First-principles data

AuIn3As2Te2 in P-4m2, strained +6.75% in shear between [110] and [001] by DFT (PBEsol) => frequency of the lowest Γ-point optical mode (negative values denote imaginary frequencies) 19.06 1/cm
strontium calcium indium nitride Sr2CaInN in P4/mmm by DFT (PBEsol) => frequency of the lowest Γ-point optical mode (negative values denote imaginary frequencies) 73.83 1/cm, phonon-limited basal-plane resistivity at 300 K 114.6 μΩ·cm, c-axis electron-phonon resistivity at 300 K 82.39 μΩ·cm, e-ph coupling constant 0.524, 300 K electron mean free path 2.810 nm
MoPt2-type CrNi2 by HSE06 hybrid DFT => frequency of the lowest Γ-point optical mode (negative values denote imaginary frequencies) 183.6 1/cm
Au-In-Ag compound AuInAg in R-3m by MACE-MPA-0 (machine-learned potential) => frequency of the lowest Γ-point optical mode (negative values denote imaginary frequencies) 18.14 1/cm
Zn5S4Te in P3m1, uniaxially strained by -2% along [1-100] by PET-OMAD-S (machine-learned potential) => frequency of the lowest Γ-point optical mode (negative values denote imaginary frequencies) 21.69 1/cm
Ta-Ti-W compound TaTi2W3 in Amm2 by DFT (PBEsol) => frequency of the lowest Γ-point optical mode (negative values denote imaginary frequencies) 125.5 1/cm, e-ph coupling constant 0.704, 300 K electron mean free path 3.087 nm
InBN2 in P-4m2, (110) biaxial strain, ε = +1.5% by r2SCAN meta-GGA => frequency of the lowest Γ-point optical mode (negative values denote imaginary frequencies) 242.1 1/cm, mean κ_lat (T = 300 K) 21.39 W/m·K, lattice thermal conductivity κ_⊥ (normal to c) at 300 K 23.12 W/m·K, average κ_L at 300 K (isotopically pure) 21.50 W/m·K
Ca-La-Pd-Zn compound CaLaPdZn2 in Imm2 by HSEsol => frequency of the lowest Γ-point optical mode (negative values denote imaginary frequencies) 73.13 1/cm
ReB2-type RuB2 in P6_3/mmc by HSEsol => frequency of the lowest Γ-point optical mode (negative values denote imaginary frequencies) 186.2 1/cm
Pd-Zn compound Pd7Zn in I4/mmm by GFN1-xTB (tight binding) => frequency of the lowest Γ-point optical mode (negative values denote imaginary frequencies) 54.67 1/cm
sodium barium aluminum hydride NaBaAlH6 in F-43m by PET-OMAD-S+D3(BJ) (machine-learned potential) => frequency of the lowest Γ-point optical mode (negative values denote imaginary frequencies) 109.1 1/cm
TaSTe in F-43m by PET-OMAD-S (machine-learned potential) => frequency of the lowest Γ-point optical mode (negative values denote imaginary frequencies) 59.04 1/cm
Ag-Hg compound Ag4Hg in Immm by HSE06 hybrid DFT => frequency of the lowest Γ-point optical mode (negative values denote imaginary frequencies) 43.59 1/cm
potassium strontium magnesium sulfide K2SrMg2S4 in C2/m by r2SCAN meta-GGA => frequency of the lowest Γ-point optical mode (negative values denote imaginary frequencies) 53.95 1/cm
Au2AgZn in C2/m by SevenNet-0 (machine-learned potential) (remark: doubtful: it relaxed to a cell whose proportions differ from the given one's by over 8%) => frequency of the lowest Γ-point optical mode (negative values denote imaginary frequencies) 50.76 1/cm
ZrNi5 in Cmmm, +1.6% uniaxial strain along [010] by EAM (force field) => frequency of the lowest Γ-point optical mode (negative values denote imaginary frequencies) 129.5 1/cm
Zr-Pt-Ag compound ZrPt2Ag in P4/mmm by DFT (PBEsol) => frequency of the lowest Γ-point optical mode (negative values denote imaginary frequencies) 101.7 1/cm
Ti-Co-Al compound TiCo2Al2 in I4/mmm, pressure: 2 GPa by r2SCAN meta-GGA (remark: doubtful) => frequency of the lowest Γ-point optical mode (negative values denote imaginary frequencies) -181.7 1/cm
Ca2BiIO6 in R3 by HSE06 hybrid DFT => frequency of the lowest Γ-point optical mode (negative values denote imaginary frequencies) 101.0 1/cm
Mg2TiGeSe6 in R3 by PET-OMAD-S (machine-learned potential) => frequency of the lowest Γ-point optical mode (negative values denote imaginary frequencies) 65.95 1/cm
CsTlSe in C2/m by r2SCAN meta-GGA => frequency of the lowest Γ-point optical mode (negative values denote imaginary frequencies) 28.37 1/cm, one-third of the trace of the high-frequency dielectric tensor 5.000, polarization-averaged long-wavelength refractive index 2.236
YCuOTe in P4/nmm by r2SCAN meta-GGA => frequency of the lowest Γ-point optical mode (negative values denote imaginary frequencies) 50.73 1/cm, one-third of the trace of the high-frequency dielectric tensor 7.962, polarization-averaged long-wavelength refractive index 2.822
yttrium silver sulfide YAgS2 in P2/m by r2SCAN meta-GGA => frequency of the lowest Γ-point optical mode (negative values denote imaginary frequencies) 29.07 1/cm
molybdenum sulfide MoS2 in R-3m, lattice fixed to that of HfS2 by r2SCAN+rVV10 => frequency of the lowest Γ-point optical mode (negative values denote imaginary frequencies) 193.0 1/cm